TiTa6Ru2 in C2/m | r²SCAN | mean interband ε2 from 800 to 2500 nm: 43
RhInSn in I4/mmm, #139 | r²SCAN | mean interband ε2 from 800 to 2500 nm: 21